formula; symmetry; system; method; remark; result
AgInCdSiSe4; I-4; -; DFT-r2SCAN; without LO-TO splitting; top optical phonon 217 cm-1
C16H11ISe; P1, no. 1; -; r2SCAN-L; -; calculated smallest direct gap 1.204 eV
Be4FeSi; F-43m, no. 216; -; RPA@r2SCAN; -; energy of formation -0.20 eV/atom
ZnCrF6; R-3; -; DFT-PBEsol; -; largest spin moment on one atom 1.917 μB
SnTe2; Pa-3; -3% biaxial strain in the (111) plane; BLYP; -; calculated band gap 0.00 eV
Sr4CaO5; I4/m; -; MACE-MPA-0 (machine-learned potential); -; "elastic constant C44 56.62 GPa; Poisson's ratio (Hill average) 0.226; longitudinal speed of sound in a polycrystal 5.995 km/s; transverse speed of sound in a polycrystal 3.566 km/s; elastic Debye temperature 458.2 K"
Ga3AlBAs5; R3m, no. 160; -; PET-OMat-S (machine-learned potential); -; volume 21.8 Å³/atom
LaPd2Al2; P4/nmm; +0.5% biaxial strain in the (001) plane; DFT-HSE06; -; "density of states within about 0.2 eV of the Fermi level 0.478 states/eV per atom; energy relative to the unstrained cell 0.232 meV/atom; mean in-plane stress, positive in tension 0.600 GPa"
ordered Ta0.5Nb0.5; P4/nmm, no. 129; -; PET-OMat-S (machine-learned potential); -; energy relative to the Fd-3m order -5.335 meV/atom
K3Ca2F7; I4/mmm, no. 139; -; evGW@r2SCAN; -; "calculated smallest direct gap 11.15 eV; median energy of the optical transitions 22.27 eV"
Rh3Ni3Cu; Cm, no. 8; -; SevenNet-l3i5 (machine-learned potential); -; "shear modulus (Hill average) 66.44 GPa; Young's modulus (Hill average) 180.0 GPa; Poisson's ratio (Hill average) 0.355; longitudinal speed of sound in a polycrystal 5.343 km/s; transverse speed of sound in a polycrystal 2.535 km/s; elastic Debye temperature 365.1 K"
Hf2WS2Se4; P3m1, no. 156; uniaxial strain ε = -2.4% along [1-100]; r2SCAN+rVV10; -; "energy relative to the unstrained cell 5.680 meV/atom; uniaxial stress, positive in tension -3.164 GPa"